* In7Se10 [R32]: r2SCAN+rVV10 mean Bader basin volume (In) 20.8 Å³, mean Bader basin volume (Se) 35.4 Å³
* SrIr2Zn2 [I4/mmm]: r2SCAN meta-GGA mean Bader basin volume (Sr) 17.4 Å³, mean Bader basin volume (Ir) 24.9 Å³, mean Bader basin volume (Zn) 14.2 Å³
* CoPtP [F-43m]: r2SCAN meta-GGA mean Bader basin volume (Co) 10.4 Å³, mean Bader basin volume (Pt) 18.1 Å³, mean Bader basin volume (P) 11.9 Å³
* C38H18O12S2 [P-1]: r2SCAN+rVV10 mean Bader basin volume (C) 9.5 Å³, mean Bader basin volume (H) 5.8 Å³, mean Bader basin volume (O) 15.8 Å³, mean Bader basin volume (S) 5.6 Å³